NaAgCdSe2 [P2/m] by DFT-r2SCAN -> modulus of rigidity 15.1 GPa, Young's modulus (Y) 39.7 GPa
ZrS2Br2 [C2/m] by r2SCAN+rVV10 -> modulus of rigidity 13 GPa, Young's modulus (Y) 32 GPa